Within PBEsol, Zr4Zn2S in C2/m is found to have a lowest q = 0 optical phonon frequency ν_opt (minus sign if imaginary) of 89.19 cm-1. Within PET-OMAD-S+D3(BJ) (machine-learned potential), InSbSe in Pm is found to have a lowest q = 0 optical phonon frequency ν_opt (minus sign if imaginary) of 32.54 cm-1. ZrRuFeSn in F-43m was studied in MACE-MPA-0 (machine-learned potential), where its lowest q = 0 optical phonon frequency ν_opt (minus sign if imaginary) equals 186.3 cm-1. Within MACE-MPA-0 (machine-learned potential), AuAgCuIn3 in C2/m is found to have a lowest q = 0 optical phonon frequency ν_opt (minus sign if imaginary) of 16.38 cm-1. Within SevenNet-0 (machine-learned potential), SrPtCuAl5 in Imm2 is found to have a lowest q = 0 optical phonon frequency ν_opt (minus sign if imaginary) of 57.18 cm-1. Within PET-OMAD-S (machine-learned potential), RbK5P2 in P3m1 is found to have a lowest q = 0 optical phonon frequency ν_opt (minus sign if imaginary) of 35.18 cm-1. Within PET-MAD-S 1.6 (machine-learned potential), Ga2SeTe2 in Cc is found to have a lowest q = 0 optical phonon frequency ν_opt (minus sign if imaginary) of 45.20 cm-1. Ti5In2Bi in I4/mmm was studied in PBEsol, where its lowest q = 0 optical phonon frequency ν_opt (minus sign if imaginary) equals 90.67 cm-1.